Computed values

substitutional Al_Si at the coincidence-site interface of C54-structure TiSi2(001) with bcc-Ta(110), one solute atom every 1.18 nm², tantalum strained 1.6% and 0.2% to fit a 6:15 ratio of surface cells at 10.7° rotation, in the setting with a shortest and c longest by DFT (PBEsol) (remark: the same calculation in r2SCAN missed its lab check; an idealized interface, with no sites tried inside the Ta; the conductor would break within itself first) => Rice-Wang change in work of separation per solute atom, solute on the TiSi2 fracture surface (negative if embrittling) -0.04 eV
reaction [Cu(Me-amd)]2(g) → 2 Cu(s) + 7/2 C(s) + 2 N2(g) + 9/2 CH4(g), Me-amd: N,N'-dimethylacetamidinate by RPBE//rev-vdW-DF2 (remark: this method missed its lab check, putting depositions too far uphill) => ΔEel for the reaction -4.33 eV, ΔrG at 200 °C, pi = 1 bar for every gas -8.33 eV, ΔrG at 300 °C, pi = 1 bar for every gas -9.06 eV, ΔrG at 400 °C, pi = 1 bar for every gas -9.79 eV
HZO in Pc, #7, Si-on-Hf substitution next to a W-on-Hf substitution (Si(Hf)–W(Hf)), polar orthorhombic phase, Hf and Zr in alternate (001) planes, charge +1, spin 1/2, about C1 symmetry, nucleus: Si with 4 O at 1.64 to 1.69 Å, part of the defect, 4.15 Å from the atom with the most spin by hybrid DFT (HSE06) => Voronoi spin population of the atom 0.000 electrons
tetragonal SrTiO3 in I4/mcm, W on Ti's site, charge +1, spin 1/2, about C1 symmetry, nucleus: O with 1 W at 1.94 Å, 1 Ti at 2.01 Å and 2 Sr at 2.72 to 2.74 Å, 1.94 Å from the atom with the most spin by r2SCAN on HSE06 geometries (remark: some of the distortion may be the host's own) => oxygen-17 quadrupole coupling constant (QCC) -1.26 MHz, Voronoi spin population of the atom 0.025 electrons